Computed values

Crystal; Symmetry; System; Functional; Remark; Result
amorphous indium gallium zinc oxide with an atomic ratio of In:Ga:Zn = 1:2:1; -; "Ga atom (with a share of the trapped electrons; neighbours O at 1.89, 1.95 and 1.96 Å; nearest metal Ga at 2.49 Å; 2.61 Å from the defect) at interstitial H (charge -1; as a hydroxyl; nearest metals Zn at 2.3 Å, Ga at 2.6 Å, In at 2.7 Å, In at 2.7 Å and In at 2.8 Å)"; HSE06 ΔSCF on r2SCAN geometries; "not checked against measurements; a learned potential made the glass; metals trap two of the electrons, and in HSE06 such forms are almost never as stable as charge +1; includes a lasting rearrangement of the glass; without the cell's charged background, about 0.2 eV higher per unit of positive charge"; ΔEB(Ga 2p) with respect to the pristine-film Ga average 0.00 eV
HfO2; Pca21; N on O's site, on the O site with 3 Hf neighbours at a mean 2.10 Å, net spin 0 μB at charge +1 and 1 μB at charge 0; DFT-HSE06; -; "(+1/0) defect level above the top of the valence band 1.79 eV; donor ionization energy (+1/0) 4.30 eV"
reaction Ti(N(CH3)2)2Cl2* + SiCl3* → Ti(N(CH3)2)2Cl* + SiCl4* on Si/Ti-terminated C54-TiSi2(131) (axes a < b < c); -; -; optB88-vdW//rev-vdW-DF2; this method puts whole depositions too far uphill; ΔE_rxn (species adsorbed separately) 1.52 eV
m-ZrO2; -; vacancy–Mg complex (VO–MgZr), charge +1, spin 1/2, on the O site with 3 Zr at a mean 2.09 Å, about C1 symmetry, nucleus: Zr with 7 O at 2.09 to 2.34 Å, 3.9 Å from the atom with the most spin; DD-PBE0 on HSE06 geometries; "this charge is never the stable one; the isotropic part is numerically unsure by about 3 MHz; the isotropic part lacks core polarization"; a_iso(⁹¹Zr) 1.19 MHz
gas-phase ion-pair formation e⁻ + AlMe2(NC4H8) → AlMe(NC4H8)⁺ + CH3⁻ + e⁻; -; ligand: pyrrolidino; ωB97M-V//ωB97X-D3(BJ); not checked against measurements; 0 K thermochemical threshold energy 9.64 eV
h-BN; P63/mmc; N on B's site next to interstitial H, at the measured lattice, charge 0, spin 1/2, about Cs symmetry, nucleus: B with 3 N at 1.43 to 1.44 Å, 2.44 Å from the atom with the most spin, mean of 2 alike; DFT-HSE06; in a test radical the isotropic part was over 25% off the all-electron value; "a_iso(¹¹B) 12.3 MHz; b(¹¹B) (A∥ = a + 2b) 2.72 MHz"
short-circuited Ru(0001)/Pca2_1-ZrO2(111)/Ru(0001) heterostructure; -; 6 cation planes thick, hcp Ru strained to fit the film, abrupt single-domain model, polarization counted from cubic fluorite, with 1/2 N added for each outermost cation at its top interface, polarized away from the top interface; RPBE on r2SCAN+rVV10 geometries; not checked against measurements; out-of-plane electric field in the film (negative when opposite to the polarization) -0.2 MV/cm
hydroxylated α-Al2O3(0001) surface with 15.3 bridging OH groups per nm²; -; "band of the symmetric Si-O stretch of O bonded to C and Si (the lower in wavenumber of 2 such; one mode per cell) at the reacting site after the step O-H* + SiPh(OMe)3 → O-SiPh(OMe)2* + MeOH, cell covering 1.4 square nanometres"; rev-vdW-DF2; "such values missed their lab check in r2SCAN+rVV10; the product may have lower forms"; ω_harm 656 cm⁻¹
bare rutile TiO2(110); -; ordered monolayer of the phosphonic acid C4H11O3P (R-PO(OH)2 → RPO3H* + H*, R = butyl, H* on a surface anion), 5.23 molecules per nm², 2 per cell; optB88-vdW on rev-vdW-DF2 geometries; "this kind of calculation missed its lab check; sensitive to the slab's thickness; such changes were mostly too negative; not every molecule is bonded to the surface; protons moved, so the layer isn't quite the equation's product"; work function shift ΔΦ on coating (vacuum-level step, excluding band bending) -1.66 eV
the reaction SiH3CH3* → CH3* + SiH3* on Ru/Si-terminated CsCl-type RuSi(110) precovered with 7.2 Cl per nm²; -; 0.97 nm² cell; harmonic transition-state theory on rev-vdW-DF2; "this method missed its lab check on clean surfaces' barriers; the layer rearranges into a higher form than its reference, and a lower one may exist; the barrier may be too high, as the path starts above the reactants' lowest state; the surface itself rearranges"; "log₁₀ of the forward rate constant kf (s⁻¹) at 200 °C -3.3; log₁₀ of the forward rate constant kf (s⁻¹) at 300 °C -0.5; log₁₀ of the forward rate constant kf (s⁻¹) at 400 °C 1.4"
wurtzite GaN with 8.33% Sr and 8.33% Hf on the cation sublattice; -; unstressed single-domain crystal, disorder represented by a single Ga40Sr4Hf4N48 quasirandom cell; DFT-HSE06; not checked against measurements; "C11 291 GPa; C12 127 GPa; C13 103 GPa; C33 296 GPa; C44 80 GPa"
elementary step SiH(CH3)3* → Si(CH3)3* + H* on (CH3)3CN-covered Mo(110) with 2.9 preadsorbed (CH3)3CN per nm²; -; 1.75 nm² of surface per periodic cell; optB88-vdW//rev-vdW-DF2; "the same calculation in rev-vdW-DF2 missed its lab check on clean surfaces' barriers; any barrier to entering the layer is left out; the saddle is mainly another motion than the bond's breaking"; apparent activation energy relative to the gas-phase reactant 0.10 eV
amorphous In-Zn oxide (In:Zn = 1:2); -; "Zn atom (neighbours O at 1.88, 1.98 and 2.08 Å; H at 1.60 Å; nearest metal Zn at 2.58 Å; 1.6 Å from the defect) at interstitial H (charge -1; as H on metal; nearest metals Zn at 1.6 Å, Zn at 1.7 Å, Zn at 3.2 Å, Zn at 3.2 Å and Zn at 3.2 Å)"; r2SCAN ΔSCF; "not checked against measurements; a learned potential made the glass; usually not the lowest form at this charge; without the cell's charged background, about 0.2 eV higher per unit of positive charge"; ΔEB(Zn 2p) with respect to the pristine-film Zn average 0.18 eV
additional rhodium atom in the amorphous SrTiO3 matrix; -; in charge state -1, EF = (E_VBM + E_CBM)/2, averaged over the most favourable site per cell; HSE06 on r2SCAN geometries; "not checked against measurements; a learned potential made the glass"; dissolution energy with respect to a free Rh atom -1.17 eV
magnesium oxide (MgO); -; vacancy–B complex (VO–BMg), charge +2, spin 1/2, about Cs symmetry, nucleus: O with 6 Mg at 2.08 to 2.13 Å, 2.08 Å from the atom with the most spin, mean of 2 alike; DD-PBE0 on HSE06 geometries; -; "¹⁷O Fermi contact term -19.4 MHz; ¹⁷O dipolar hyperfine coupling T (A∥ = a_iso + 2T) -3.40 MHz; nuclear quadrupole coupling constant of ¹⁷O -0.46 MHz; spin-up minus spin-down electron count in the atom's Voronoi cell 0.023 electrons"
beta-Si3N4; -; Si–Mg complex (SiN–MgSi), 3-coordinate N site, mean N–Si bond length 1.73 Å, spin-only moments 0 μB (charge +1) and 1 μB (charge 0); DFT-r2SCAN; such barriers missed their lab check, and real ones can be far lower; "classical barrier for electron capture at charge state +1 (configuration-coordinate diagram) 0.98 eV; ΔEb for e⁻ capture (Marcus), initial charge state +1 0.75 eV; classical hole capture barrier at charge 0 from the configuration coordinate diagram 0.89 eV; Marcus barrier for valence-band hole capture by the 0 charge state 0.60 eV"